Simulation summary

Within DFT-HSE06, Pb5Se3Te2 (space group Immm) is found to have an E_f of -0.5 eV/atom.
Within optPBE-vdW, a neutral Sb vacancy (site 3 of 3) in Ga8PAs4Sb3 (space group Cm) (32-atom cell, from the pure elements) (remark: doubtful: it includes the strain energy of another functional's geometry) is found to have a defect formation enthalpy ΔHf of 1.8 eV.
Within DFT-r2SCAN, a neutral Ar interstitial in In3Se2 (space group R-3m) (35-atom cell, In-rich) is found to have a defect formation enthalpy ΔHf of 1.8 eV.
Within r2SCAN+SOC, the neutral Ga self-interstitial (Ga_{i}) in SrAg2InGa (space group Imm2) (25-atom supercell, referenced to the pure elements) (remark: doubtful: it includes the strain energy of another functional's geometry) is found to have a defect formation enthalpy ΔHf of 0.8 eV.
Within DFT-PBEsol, Ca2MgPt2 (100) (space group Immm) (8.6 Å thick layer) is found to have a specific surface energy of 1.1 J m-2.
A neutral La vacancy (V_{La}) (next to 5 P and 1 Sb) in La5P4Sb (space group C2/m) (30-atom supercell, referenced to the pure elements) was studied in r2SCAN+SOC (remark: doubtful: it includes the strain energy of another functional's geometry), where its defect formation enthalpy ΔHf equals 7.2 eV.
Cd2Zn3S3Se2 (100) (space group Imm2) (6.0 Å thick layer) was studied in DFT-HSE06, where its calculated VBM–CBM gap equals 2.7 eV.
Within LDA (VWN), Ti2PSe2 (space group R-3m) is found to have a calculated VBM–CBM gap of 0.0 eV.
Experiment gives Sb4Te3 (R-3m) a = 4.26, c = 41.55 Å (laitakarite type). Sb4Te3 (space group R-3m) was studied in DFT-r2SCAN, where its lattice parameter a equals 4.316 Å and its c-axis length equals 43.40 Å.
Within DFT-PBEsol, Hf-site vanadium (site 1 of 2) in Hf4Zr2C5 (space group R-3m) (1-in-12 replacement) is found to have a substitution energy E_sub of -0.2 eV.
Ti6CN3 (001) (space group P2_1/m) (8.3 Å thick layer) was studied in SCAN+rVV10, where its calculated VBM–CBM gap equals 0.0 eV.
Within optB88-vdW, a neutral Rh vacancy (V_{Rh}) (site 1 of 2) in BaRh3Ge2 (space group Imma) (36-atom supercell, referenced to the pure elements) (remark: doubtful: it includes the strain energy of another functional's geometry) is found to have a defect formation enthalpy ΔHf of 0.7 eV.
Co-site Pd (Pd_{Co}) in MnCo2CSn (space group P4/mmm) (1-in-12 replacement) was studied in DFT-r2SCAN, where its near-Fermi-level density of states (DOS, window half-width ≈ 0.4 eV) equals 0.559 states/eV per atom, its spin polarization near the Fermi level equals -33.64 %, its cell spin magnetic moment equals 27.23 μB and its largest atomic spin magnetic moment equals 2.842 μB.
Within rMS-RPBEl, the neutral Li interstitial (Li_{i}) in TiRuSi (space group Pnma) (24-site supercell) (remark: doubtful: the average over energy may be far from the value at the Fermi level itself, and can even change the other way) is found to have a near-Fermi-level density of states (DOS, window half-width ≈ 0.4 eV) of 0.448 states/eV per atom.
double perovskite LiLa2SbO6 (010) (11.5 Å thick layer) was studied in MACE-MPA-0 (machine-learned potential), where its specific surface energy equals 1.1 J m-2.
Within TM, TiSn4S8Se2 (space group C2/m) (remark: doubtful: it includes the strain energy of another functional's geometry) is found to have an E_f of -0.7 eV/atom.